Calculated properties

compound	symmetry	method	result
YPd2Zn2	P2_1/m	r²SCAN	wavelength of the reflectance dip 440 nm; reflectance R(λ_dip) 41 %
Na2TlSbF6	R3	r²SCAN	theoretical Eg (direct) 4.65 eV; theoretical fundamental gap including spin–orbit effects 4.43 eV